Relaxed structures from a DFT study of the 180° domain wall on (010) in polar orthorhombic (Pca21) Hf0.833La0.083Ta0.083O2

They can include metastable forms and reference structures, such as a clean host or a free molecule. Learned potentials proposed many of the starting structures, and made any amorphous part.

The alloy with the wall at one place (Hf60La6O144Ta6), relaxed in r2SCAN+rVV10:
216
Lattice="5.0916 5.2685 0 -5.0916 5.2685 0 0.3309 -0.1732 45.8318" pbc="T T T"
O -1.157 6.912 0.013
O 1.524 3.537 0.238
O 1.446 8.813 0.246
Hf -2.319 5.146 1.161
Hf 2.703 5.103 1.167
Hf 0.358 2.211 1.305
Hf 0.351 7.445 1.345
O 4.536 5.621 1.815
O -0.454 5.547 2.089
O 1.998 6.709 2.336
O -3.103 6.763 2.376
O -2.904 4.074 2.744
O -0.795 8.248 2.74
O -0.493 2.958 2.885
O 2.029 4.142 2.915
La 0.236 10.233 3.808
Hf 0.231 4.854 3.897
Hf -2.316 2.489 3.959
Ta -2.359 7.852 4.051
O -0.993 6.501 4.744
O -3.552 6.566 4.936
O 1.483 6.173 4.957
O -1.134 1.215 5.086
O -0.958 3.742 5.151
O 1.475 8.715 5.222
O 1.502 3.685 5.327
O -1.183 8.928 5.363
Hf 0.225 7.491 6.309
Hf 0.172 2.287 6.353
La -2.322 5.107 6.438
Hf 2.739 5.219 6.375
O 4.612 5.73 7.332
O 2.089 7.028 7.328
O -0.265 5.801 7.35
O -3.232 7.097 7.473
O -0.673 3.231 7.966
O -0.566 8.371 8.033
O 2.058 4.401 8.112
O -3.199 4.281 8.303
Hf -2.409 2.564 9.094
Hf 0.208 4.854 9.058
Hf -2.368 7.846 9.058
Hf 0.121 10.121 9.067
O -1.106 1.189 10.048
O -1.122 6.415 10.03
O -3.683 6.224 10.099
O 1.43 6.251 10.089
O 1.417 3.579 10.382
O -1.101 3.794 10.425
O -1.121 9.066 10.451
O 1.42 8.848 10.556
Hf 0.157 2.225 11.411
Hf -2.398 5.158 11.369
Hf 2.707 5.18 11.395
Hf 0.132 7.489 11.408
O 4.452 5.737 12.437
O -0.634 5.751 12.453
O -3.2 6.829 12.481
O 1.99 6.94 12.484
O 1.89 4.212 12.93
O -0.68 3.008 13.097
O -3.067 4.223 13.086
O -0.558 8.352 13.072
Hf 0.247 4.898 14.043
Hf 0.297 10.169 13.985
Hf -2.347 7.759 14.072
Ta 2.695 7.792 14.105
O 1.563 6.208 14.913
O -3.674 6.188 15.135
O 1.377 3.451 15.206
O -1.258 4.089 15.207
O 3.918 4.164 15.233
O 1.391 8.71 15.328
O -1.234 1.541 15.413
O -1.123 6.69 15.398
Hf -2.537 5.125 16.492
Hf 2.616 5.202 16.462
Hf -0.027 2.788 16.583
Hf -0.151 8.068 16.636
O 0.783 4.672 17.121
O -4.345 4.667 17.465
O 3.309 3.521 17.631
O -1.632 3.551 17.685
O -1.874 6.225 18.024
O 0.976 7.292 18.039
O 3.377 6.107 18.13
O 0.769 2.008 18.234
La 0.021 5.324 19.133
Hf 0.027 0.187 19.206
Hf 2.597 2.474 19.286
Hf 2.61 7.76 19.264
O 1.268 9.178 20.169
O 1.375 3.738 20.258
O 3.856 4.061 20.261
O -1.354 3.921 20.404
O 1.28 1.211 20.59
O -1.209 1.382 20.577
O -1.319 6.713 20.731
O 1.399 6.651 20.674
Hf 0.018 2.795 21.604
Hf -2.61 5.096 21.609
Hf 2.584 5.131 21.584
Hf 0.048 8.08 21.571
O 0.782 4.588 22.342
O 0.634 9.908 22.542
O 3.23 3.343 22.772
O -1.723 3.494 22.805
O 3.253 6.015 23.296
O 0.79 7.347 23.265
O 0.657 2.086 23.433
O -2.212 6.083 23.356
La -0.078 5.317 24.232
Hf -0.026 0.153 24.302
Ta 2.487 2.472 24.33
Hf 2.514 7.738 24.351
O 3.76 4.055 25.288
O 1.182 9.129 25.286
O 1.323 3.675 25.487
O -1.408 3.925 25.503
O 1.212 1.157 25.686
O 3.806 6.611 25.689
O -1.439 6.816 25.674
O 1.285 6.56 25.855
Hf -0.08 2.683 26.727
Hf -2.648 5.059 26.716
Hf 2.547 5.099 26.686
Hf -0.046 8.054 26.676
O 3.26 3.361 27.732
O 0.683 9.776 27.707
O -1.845 3.305 27.765
O 0.682 4.544 27.773
O -1.723 5.925 28.296
O 3.305 5.985 28.327
O 0.778 1.851 28.366
O 0.608 7.159 28.428
Ta -0.031 5.372 29.332
Hf 2.517 2.477 29.366
Hf 5.046 5.406 29.432
Hf 2.488 7.698 29.36
O 1.227 3.763 30.344
O -1.19 4.07 30.327
O 1.376 9.2 30.311
O 3.725 4.149 30.426
O 1.263 6.26 30.54
O -1.349 6.577 30.59
O -1.322 1.499 30.717
O 1.231 1.172 30.805
Hf -2.458 5.084 31.68
Hf 0.068 2.719 31.773
Hf 2.489 5.205 31.878
La -0.02 7.981 31.881
O 0.668 4.5 32.699
O -1.669 3.41 32.754
O 3.042 3.471 32.931
O -4.004 4.547 32.912
O 1.383 6.77 33.245
O 3.762 6.023 33.292
O -1.502 6.201 33.366
O 1.041 1.911 33.476
Hf 0.154 5.406 34.429
Hf 2.786 7.723 34.408
Hf 0.259 0.162 34.461
Ta 2.702 2.443 34.511
O -0.983 9.106 35.26
O 1.444 3.738 35.374
O -3.546 3.839 35.479
O -1.049 4.066 35.461
O -0.99 1.483 35.685
O 1.355 6.579 35.676
O 1.526 1.199 35.841
O -1.133 6.648 35.823
Hf 0.197 2.751 36.841
Hf -2.306 5.04 36.847
Hf 0.264 8.025 36.794
La 2.76 5.165 36.904
O -1.67 3.209 37.785
O -4.148 4.511 37.835
O 0.695 4.457 37.837
O -1.457 8.441 37.895
O 1.041 1.887 38.52
O 1.093 7.057 38.454
O -1.612 5.857 38.593
O 3.678 5.999 38.752
Hf 0.259 5.408 39.527
Hf -2.248 7.674 39.525
Hf 0.344 0.152 39.558
Hf 2.851 7.689 39.573
O 1.586 3.834 40.491
O -0.963 3.995 40.52
O 4.159 4.012 40.526
O -3.513 3.81 40.603
O 1.591 1.185 40.949
O 1.577 6.45 40.895
O -0.95 6.642 40.883
O -0.943 1.407 40.997
Hf 2.885 5.064 41.818
Hf 0.335 2.772 41.893
Hf -2.208 5.056 41.861
Hf 0.292 8 41.898
O 3.603 3.335 42.858
O -1.449 3.387 42.92
O 1.154 4.491 42.924
O -3.994 4.529 43.042
O -1.437 6.031 43.457
O 3.692 6.002 43.471
O 1.062 1.919 43.589
O 1.085 7.2 43.563
Ta 0.197 0.177 44.471
Hf 0.243 5.382 44.464
Hf -2.209 2.475 44.607
Hf -2.171 7.693 44.561
O 4.206 4.112 45.347
O -0.91 4.057 45.49
O -0.764 1.528 45.711
O -3.363 5.967 45.659
O 1.781 5.995 45.704

The alloy with the wall at one place (Hf60La6O144Ta6), relaxed in r2SCAN+rVV10:
216
Lattice="5.0916 5.2685 0 -5.0916 5.2685 0 0.3309 -0.1732 45.8318" pbc="T T T"
O -1.203 6.97 0.023
O 1.475 3.594 0.25
O 1.396 8.871 0.253
Hf -2.381 5.206 1.176
Hf 2.643 5.16 1.183
Hf 0.294 2.28 1.319
Hf 0.291 7.515 1.362
O 4.473 5.689 1.827
O -0.524 5.617 2.111
O -3.172 6.828 2.398
O 1.934 6.77 2.354
O -2.993 4.139 2.759
O -0.872 8.314 2.753
O -0.573 3.021 2.901
O 1.948 4.208 2.934
La 0.147 10.303 3.826
Hf 0.145 4.92 3.918
Hf -2.404 2.559 3.978
Ta -2.447 7.918 4.067
O -1.086 6.569 4.767
O 1.388 6.244 4.979
O -3.648 6.638 4.957
O 3.861 6.551 5.111
O -1.054 3.814 5.171
O 1.38 8.783 5.242
O 1.408 3.754 5.349
O -1.277 9 5.384
Hf 0.122 7.564 6.33
Hf 0.069 2.361 6.375
Hf 2.635 5.289 6.399
La -2.424 5.177 6.464
O 4.501 5.806 7.36
O -0.37 5.874 7.372
O 1.982 7.1 7.351
O 1.755 1.903 7.488
O -0.785 3.304 7.994
O 1.933 4.479 8.146
O -0.691 8.442 8.059
O -3.328 4.351 8.328
Hf 2.586 2.662 9.084
Hf 0.078 4.934 9.089
Hf 2.553 7.911 9.122
Hf -0.01 10.188 9.092
O -1.258 6.488 10.024
O -3.817 6.314 10.102
O 1.304 6.341 10.12
O 3.843 6.517 10.07
O 1.289 3.687 10.448
O -1.243 3.856 10.442
O 3.829 3.866 10.477
O 1.286 8.937 10.603
Hf 0.025 2.284 11.414
Hf -2.528 5.25 11.399
Hf 2.576 5.255 11.435
Hf -0.018 7.554 11.416
O -0.657 5.767 12.369
O 4.405 5.784 12.408
O -3.241 7.005 12.422
O 1.905 7.054 12.508
O -0.785 3.128 13.124
O 1.799 4.392 13.089
O -0.72 8.443 13.086
O -3.19 4.362 13.163
Hf 2.522 2.646 14.101
Hf -0.031 4.943 14.112
Ta 2.538 7.913 14.111
Hf 0.005 10.175 14.077
O -1.304 6.516 14.928
O -3.86 6.311 15.048
O 1.284 6.369 15.015
O 3.761 6.556 15.019
O -1.342 3.851 15.398
O 3.821 3.876 15.435
O 1.287 8.882 15.398
O 1.243 3.715 15.478
Hf -0.009 2.27 16.443
Hf -2.602 5.276 16.427
Hf 2.568 5.275 16.441
Hf -0.039 7.544 16.426
O -0.806 5.804 17.157
O 4.435 5.724 17.335
O 1.795 1.75 17.443
O 1.715 6.915 17.493
O -0.831 3.024 18.053
O 2.111 4.348 18.128
O -3.239 4.373 18.118
O -0.635 8.352 18.17
La 0.026 5.021 19.1
Hf -0.003 10.17 19.135
Hf 2.539 2.629 19.17
Hf 2.528 7.875 19.173
O 3.855 6.432 20.091
O -3.822 6.304 20.168
O -1.344 6.643 20.164
O 1.402 6.457 20.333
O 3.858 3.875 20.542
O 1.242 8.981 20.478
O 1.359 3.619 20.649
O -1.371 3.685 20.603
Hf -0.018 2.285 21.498
Hf -2.538 5.226 21.475
Hf 2.627 5.24 21.536
Hf 0.003 7.581 21.516
O -0.699 5.716 22.192
O 4.426 5.739 22.505
O 1.852 1.664 22.745
O 1.753 6.839 22.795
O -3.258 4.312 23.132
O -0.716 3.037 23.203
O 2.162 4.224 23.24
O -0.692 8.155 23.34
La 0.173 5.249 24.171
Hf 0.172 10.328 24.214
Hf -2.426 2.644 24.263
Ta 2.616 2.605 24.262
O -3.728 6.338 25.317
O -1.169 1.342 25.448
O 3.881 4.102 25.416
O 1.302 8.977 25.45
O -1.285 4.052 25.525
O 1.426 3.553 25.586
O -1.343 6.787 25.59
O 1.405 6.528 25.785
Hf -0.102 2.63 26.677
Hf -2.57 5.144 26.682
Hf 2.63 5.126 26.681
Hf 0.011 7.979 26.709
O 0.797 9.79 27.716
O -1.724 3.368 27.76
O 3.391 3.406 27.783
O 0.821 4.56 27.804
O 0.958 1.821 28.226
O -1.566 5.979 28.244
O 3.492 6.098 28.215
O 0.76 7.161 28.419
Hf 2.583 2.501 29.345
Ta 0.063 5.375 29.319
Hf 2.577 7.754 29.343
Hf 0.044 0.146 29.391
O 1.292 3.761 30.344
O -3.636 3.948 30.315
O -1.119 4.111 30.329
O 3.799 4.206 30.42
O 1.347 6.277 30.528
O -1.288 6.613 30.573
O -1.252 1.542 30.679
O 1.286 1.188 30.767
Hf -2.396 5.124 31.674
Hf 0.123 2.739 31.77
Hf 2.564 5.237 31.868
La 0.044 8.007 31.862
O 0.74 4.527 32.694
O -1.603 3.453 32.753
O 3.123 3.514 32.937
O -3.939 4.575 32.916
O 1.443 6.803 33.239
O 3.837 6.083 33.261
O -1.441 6.24 33.358
O 1.115 1.94 33.46
Hf -2.269 2.507 34.401
Hf 0.203 5.439 34.414
Hf 0.306 0.201 34.453
Ta 2.754 2.485 34.508
O -0.943 9.16 35.27
O 1.486 3.774 35.369
O -3.507 3.88 35.484
O -1.009 4.116 35.464
O -0.956 1.528 35.671
O 1.384 6.624 35.671
O 1.558 1.24 35.84
O -1.102 6.695 35.821
Hf 0.226 2.798 36.835
Hf -2.278 5.084 36.846
Hf 0.289 8.07 36.794
La 2.789 5.214 36.901
O -1.646 3.249 37.786
O 0.721 4.502 37.84
O -4.127 4.558 37.84
O -1.439 8.485 37.901
O 1.047 1.93 38.523
O 1.104 7.103 38.459
O -1.6 5.905 38.595
O 3.678 6.04 38.766
Hf 0.264 5.453 39.529
Hf -2.247 7.723 39.526
Hf 0.346 0.195 39.562
Hf -2.239 2.469 39.576
O 1.581 3.879 40.501
O -0.968 4.046 40.529
O 4.154 4.061 40.537
O -3.517 3.856 40.614
O 1.57 6.499 40.901
O -0.956 6.689 40.89
O 1.584 1.233 40.955
O -0.95 1.457 41.008
Hf 2.872 5.113 41.825
Hf 0.323 2.823 41.901
Hf -2.221 5.105 41.869
Hf 0.278 8.05 41.905
O -1.464 3.441 42.936
O 3.585 3.385 42.868
O 1.135 4.543 42.939
O -4.017 4.581 43.058
O -1.471 6.084 43.472
O 3.66 6.054 43.483
O 1.032 1.968 43.599
O 1.053 7.247 43.574
Ta 0.16 0.226 44.482
Hf 0.205 5.43 44.477
Hf -2.248 2.533 44.617
Hf 2.883 2.483 44.571
O 4.158 4.172 45.365
O -0.956 4.117 45.517
O -0.804 1.588 45.714
O -3.413 6.028 45.68
O 1.731 6.055 45.724

The alloy with the wall at one place (Hf60La6O144Ta6), relaxed in r2SCAN+rVV10:
216
Lattice="5.0916 5.2685 0 -5.0916 5.2685 0 0.3309 -0.1732 45.8318" pbc="T T T"
O -1.255 6.981 0.028
O 1.428 3.617 0.255
O 1.347 8.892 0.256
Hf -2.419 5.232 1.178
Hf 2.607 5.189 1.18
Hf 0.248 2.3 1.317
Hf 0.247 7.532 1.361
O 4.438 5.71 1.837
O -0.559 5.641 2.115
O 1.897 6.802 2.354
O -3.207 6.859 2.398
O -3.011 4.169 2.763
O -0.897 8.341 2.758
O -0.595 3.05 2.906
O 1.927 4.24 2.938
La 0.132 10.334 3.829
Hf 0.129 4.953 3.918
Hf -2.421 2.587 3.977
Ta 2.627 2.682 4.066
O -1.097 6.603 4.769
O 1.377 6.277 4.981
O -3.659 6.67 4.96
O -1.24 1.316 5.112
O -1.063 3.845 5.174
O 1.373 8.819 5.245
O 1.399 3.789 5.351
O -1.288 9.032 5.387
Hf 0.118 7.599 6.33
Hf 0.066 2.395 6.375
Hf 2.632 5.326 6.397
La -2.427 5.214 6.461
O 4.508 5.841 7.359
O -0.367 5.909 7.372
O 1.987 7.141 7.352
O 1.763 1.946 7.489
O -0.77 3.342 7.998
O 1.948 4.519 8.148
O -0.674 8.483 8.062
O -3.308 4.396 8.335
Hf -2.519 2.684 9.121
Hf 2.604 2.703 9.082
Hf 0.096 4.977 9.09
Hf 0.009 10.233 9.092
O -1.234 6.532 10.024
O -3.793 6.36 10.102
O 1.328 6.386 10.119
O 3.868 6.561 10.069
O -1.217 3.898 10.445
O 1.315 3.734 10.45
O 3.854 3.909 10.478
O 1.312 8.984 10.607
Hf 0.056 2.329 11.411
Hf -2.496 5.298 11.396
Hf 2.607 5.304 11.431
Hf 0.011 7.6 11.414
O -0.617 5.812 12.368
O 4.444 5.83 12.406
O -3.2 7.056 12.42
O 1.95 7.106 12.506
O -0.736 3.177 13.125
O 1.846 4.442 13.09
O -0.671 8.494 13.087
O -3.141 4.412 13.162
Ta -2.502 2.695 14.108
Hf 2.574 2.699 14.097
Hf 0.021 4.995 14.11
Hf 0.057 10.228 14.074
O -1.25 6.569 14.926
O -3.802 6.367 15.044
O 1.34 6.424 15.01
O 3.82 6.608 15.018
O -1.284 3.902 15.399
O 3.88 3.928 15.434
O 1.346 8.94 15.397
O 1.302 3.773 15.478
Hf 0.057 2.325 16.438
Hf -2.536 5.339 16.419
Hf 2.633 5.333 16.437
Hf 0.027 7.599 16.419
O -0.735 5.857 17.149
O 4.51 5.777 17.33
O 1.872 1.813 17.437
O 1.794 6.98 17.481
O -0.752 3.08 18.055
O -3.162 4.434 18.118
O 2.193 4.406 18.128
O -0.548 8.407 18.17
La 0.104 5.079 19.09
Hf 0.082 10.229 19.126
Hf -2.485 2.681 19.167
Hf 2.626 2.692 19.172
O -3.735 6.38 20.149
O 3.938 6.497 20.078
O -1.26 6.692 20.163
O 1.48 6.526 20.293
O 3.949 3.929 20.526
O 1.335 9.062 20.497
O -1.283 3.757 20.609
O 1.452 3.705 20.666
Hf 0.08 2.337 21.476
Hf -2.461 5.308 21.488
Hf 2.74 5.329 21.512
Hf 0.108 7.637 21.506
O -0.628 5.82 22.222
O 4.602 5.777 22.453
O 1.872 6.929 22.704
O -3.077 7.073 22.69
O -0.629 3.071 23.185
O -3.102 4.41 23.208
O 2.364 4.34 23.272
O -0.506 8.326 23.354
La 0.226 5.117 24.127
Ta 2.755 2.688 24.244
Hf 0.182 10.27 24.218
Hf -2.362 2.69 24.253
O -1.032 1.29 25.201
O -3.609 6.371 25.216
O 1.566 6.501 25.411
O -1.175 6.753 25.408
O 1.592 3.615 25.595
O 4.033 4.006 25.604
O 1.446 9.083 25.609
O -1.132 3.868 25.737
Hf 0.192 2.37 26.564
Hf -2.37 5.321 26.612
Hf 2.788 5.364 26.629
Hf 0.242 7.731 26.638
O 1.913 1.769 27.7
O -0.513 5.902 27.707
O 4.493 5.97 27.665
O 1.964 7.099 27.709
O 1.896 4.479 28.222
O -0.491 3.324 28.265
O -3.118 4.5 28.262
O -0.56 8.602 28.266
Hf -2.243 2.709 29.233
Hf 2.819 2.69 29.229
Ta 0.225 5.003 29.258
Hf 0.218 10.384 29.361
O -1.251 6.468 30.247
O -1.092 1.441 30.313
O 1.391 6.125 30.355
O 1.424 3.494 30.467
O -0.974 4.072 30.537
O 3.912 4.136 30.511
O 1.58 8.915 30.532
O -3.776 6.172 30.785
Hf -2.382 5.002 31.739
Hf 0.097 2.439 31.775
Hf 2.555 5.088 31.819
La 0.05 7.742 31.803
O 0.826 4.315 32.722
O -1.484 3.296 32.809
O 4.159 5.923 32.825
O 3.25 3.426 32.997
O -3.762 4.218 33.156
O 1.62 6.585 33.165
O -1.349 6.141 33.288
O 1.257 1.736 33.414
Hf 0.202 5.287 34.337
Hf 0.217 0.133 34.403
Hf 2.586 7.946 34.391
Ta 2.712 2.446 34.523
O 4.063 3.944 35.341
O 1.415 3.697 35.36
O -1.108 1.551 35.47
O -1.104 4.157 35.484
O -3.617 3.879 35.63
O 1.2 6.636 35.596
O -1.269 6.722 35.846
O 1.383 1.184 35.871
Hf 0.101 2.753 36.81
Hf 0.151 8.067 36.837
Hf -2.387 5.104 36.879
La 2.661 5.269 36.869
O -1.729 3.224 37.775
O 0.641 4.459 37.826
O 3.542 3.263 37.927
O -4.186 4.512 37.935
O 1.031 7.062 38.436
O 0.969 1.915 38.515
O -1.661 5.916 38.6
O 3.608 6.051 38.73
Hf 2.748 2.457 39.531
Hf 0.185 5.429 39.517
Hf 0.252 0.196 39.577
Hf 2.762 7.736 39.572
O 1.494 3.87 40.512
O -1.054 4.043 40.526
O 4.066 4.068 40.552
O 1.496 9.11 40.643
O 1.486 6.483 40.886
O -1.037 6.687 40.89
O 1.497 1.227 40.967
O -1.047 1.467 41.002
Hf 2.791 5.12 41.837
Hf 0.24 2.82 41.909
Hf -2.294 5.107 41.874
Hf 0.194 8.041 41.909
O 3.517 3.393 42.881
O -1.527 3.451 42.946
O 1.064 4.544 42.944
O -4.077 4.583 43.075
O -1.529 6.091 43.474
O 3.608 6.062 43.484
O 0.97 1.978 43.607
O 1.003 7.249 43.569
Ta 0.108 0.236 44.487
Hf 0.148 5.44 44.48
Hf 2.824 2.492 44.58
Hf 2.785 7.811 44.624
O 4.111 4.181 45.375
O -0.999 4.124 45.528
O -0.87 1.592 45.728
O -3.463 6.048 45.684
O 1.678 6.073 45.724
